Simulation summary

* Zr3NbCu2 [P4/mmm], Ta incorporated on the Nb sublattice, 1/4 substitution: PET-MAD-S 1.6 (machine-learned potential) (remark: doubtful: it relaxed to a cell whose proportions differ from the given one's by over 8%) substitution energy 0.1 eV